First-principles data

A Pt atom (bonded to 9 Pt at 2.77 to 3.06 Å and 2 Hf at 2.88 to 3.15 Å; 2.9 Å from the defect's centre; 0.3 Å outside the electrode's outer plane) at H on O's site (1.9 Å into the amorphous HfO2 from the electrode's outer plane) in a stack of Pt(111)/a-HfO2/Pt(111) was studied in PBEsol ΔSCF on r2SCAN geometries (remark: atoms' shifts narrowly missed their lab check; one small model of the interface; the stack has a lower, rebuilt form; includes a wider rearrangement of the stack; atoms move off their sites), where its core-level Pt 4f binding-energy shift (relative to the mean line inside the electrode without the defect) equals -0.09 eV, its initial-state part of the Pt 4f shift (relative to the mean line inside the electrode without the defect) equals -0.45 eV and its final-state (screening) part of the Pt 4f shift (relative to the mean line inside the electrode without the defect) equals 0.36 eV.